* ZrGeTe (I4/mmm): r²SCAN+rVV10 magnetic moment 0.00 μB/atom
* OSTh (#129): r²SCAN+D4 magnetic moment 0.00 μB/atom
* Ba2Ni3 (#164): DFT-PBEsol magnetic moment 0.00 μB/atom
* Cu4RbS4 (#164): DFT-PBE magnetic moment 0.00 μB/atom
* Bi4NaTh (#63): r²SCAN+rVV10 magnetic moment 0.00 μB/atom
* Ga5Hf3Pt (#189): DFT (r2SCAN) (remark: the magnetic order is undecided) magnetic moment 0.00 μB/atom
* Hf2NbSn3Ti2 (#12): DFT (LDA) magnetic moment 0.00 μB/atom
* AuRhZn2 (#139): DFT (r2SCAN) magnetic moment 0.00 μB/atom
* CaCuP (#194): r²SCAN+rVV10 magnetic moment 0.00 μB/atom
* ClF5NaSb (#1): r²SCAN+rVV10 magnetic moment 0.00 μB/atom
* NOTa (#166): r²SCAN+D4 magnetic moment 0.00 μB/atom
* CaDyNi4 (F-43m): DFT (r2SCAN) (remark: 4f moments left out) magnetic moment 0.00 μB/atom
* As4Th3 (#220): DFT (r2SCAN) magnetic moment 0.00 μB/atom
* Rh2Pt2Au (I4/mmm): DFT (r2SCAN) magnetic moment 0.00 μB/atom
* CuHfLi2 (#129): DFT (r2SCAN) magnetic moment 0.00 μB/atom
* Al8Fe4Sc (#139): DFT (r2SCAN) magnetic moment 0.51 μB/atom